First-principles data

| Compound | Space group | System | Theory | Remark | Result | experimental value |
|---|---|---|---|---|---|---|
| rock-salt LuS | Fm-3m | -3% biaxial strain in the (110) plane | DFT (PBEsol) | - | energy relative to the unstrained structure 22.06 meV per atom; mean in-plane stress σ_∥ (positive = tensile) -6.780 GPa | - |
| SnGeS2Se2 | Pm | +2.4% uniaxial strain along [001], other dimensions held | PET-OMAD-S+D3(BJ) (machine-learned potential) | - | energy relative to the unstrained structure 4.740 meV per atom; axial stress under uniaxial loading (tensile positive) 2.918 GPa | - |
| LiFeO2 | Fd-3m | - | r2SCAN meta-GGA | - | largest local spin magnetic moment μ_spin 4.120 μB | LiFeO2 (tetragonal, I41/amd): ordered moment = 4.5 μB (for Fe, 77 K) |
| rhombohedral SnGeTe2 | R-3m, no. 166 | shear strain of +4.5% between the [1-100] and [0001] directions | DFT (PBE) | - | energy relative to the unstrained structure 9.776 meV per atom; σ_shear 2.316 GPa | - |
| monoclinic Zr5VN6 | C2/m, no. 12 | - | MACE-MPA-0 (machine-learned potential) | - | arithmetic mean of the Voigt and Reuss shear moduli 121.9 GPa; E_VRH 311.6 GPa; isotropic Poisson ratio (VRH) 0.278; longitudinal wave speed c_L in a polycrystal 7.564 km s⁻¹; transverse elastic wave velocity in the polycrystal 4.193 km s⁻¹; Debye temperature (elastic) 610.8 K | - |
| cubic PbSnHfRuO6 | F-43m, no. 216 | - | SevenNet-0 (machine-learned potential) | - | V/N 13.3 Å3/atom | - |
| HfPd2NiSi4 | Pm | - | r2SCAN meta-GGA | - | calculated band gap 0.00 eV | - |
| Co3NiCu3Zn | P-6m2 | - | DFT (PBEsol) | - | V/N 11.1 Å3/atom | - |
| ReCuPt4Ga2 | R-3m | - | r2SCAN meta-GGA | doubtful | V/N 14.8 Å3/atom | - |
| SnSi4Ge5 | R3m | -1.5% biaxial strain in the (0001) plane | DFT (PBE) | - | DOS near E_F (about ±0.2 eV) 0.076 states/eV per atom | - |
| Ba4AlSn3 | Pmm2 | +1.2% biaxial strain in the (001) plane | DFT (PBE) | - | DOS near E_F (about ±0.2 eV) 0.559 states/eV per atom; energy relative to the unstrained structure 1.714 meV per atom; mean in-plane stress σ_∥ (positive = tensile) 0.644 GPa | - |
| tetragonal MoGeSi | I4mm, no. 107 | -3% (001) biaxial strain | PET-OMAD-S (machine-learned potential) | - | V/N 13.4 Å3/atom | - |
| hexagonal PtFe | P-6m2, no. 187 | - | DFT (PBEsol) | - | calculated band gap 0.00 eV | PtFe (P4/mmm): band gap = 0 eV (metallic, no gap) |
| monoclinic Zr3Si3N8 | C2, no. 5 | - | DFT (PBE) | - | conduction-band effective mass 0.72 m₀ | - |
| hexagonal ErCo6Sn4Ge2 | P6/mmm, no. 191 | - | DFT (PBE) | - | lattice parameter a 5.250 Å; lattice parameter c 8.382 Å | - |
| monoclinic PdNiGe2 | P2_1/m, no. 11 | -0.75% axial strain in the [010] direction | DFT (PBEsol) | - | V/N 14.5 Å3/atom | - |
| orthorhombic gallium antimonide (GaSb) | Cmcm, no. 63 | - | DFT (PBE) | - | DOS near E_F (about ±0.4 eV) 0.400 states/eV per atom | - |
| monoclinic In8P7As | Cm, no. 8 | - | PET-MAD-S 1.6 (machine-learned potential) | - | Debye temperature (elastic) 275.2 K | - |
| SnPtSe2S2 | - | two-dimensional (2D) nanosheet, isotropic in-plane strain of +1.5% | DFT (PBE) | - | calculated smallest valence-to-conduction band gap at the same k-point 1.264 eV | - |
| hexagonal cesium chromium trichloride (CsCrCl3) | P6_3/mmc, no. 194 | at the lattice parameters of CsCuCl3 | DFT (PBEsol) | - | average nearest-neighbour interatomic distance 2.669 Å; mean distance between the chromium site and the 6 closest atoms 2.452 Å | - |
| rhombohedral CdHgTe2 | R3m, no. 160 | - | PBE+D3(BJ) | - | formation energy -0.22 eV atom⁻¹ | - |
| trigonal MgZnTe2 | P3m1, no. 156 | -1% (0001) biaxial strain | PBE+D3(BJ) | - | V/N 30.0 Å3/atom | - |
| Ti3CrMo2N6 | P-6 | -1.5% biaxial strain in the (0001) plane | DFT (PBEsol) | - | strain perpendicular to the (0001) plane 0.778 % | - |
| Nb5ZrN6 | P-3m1 | - | DFT (PBE) | - | V/N 11.0 Å3/atom | - |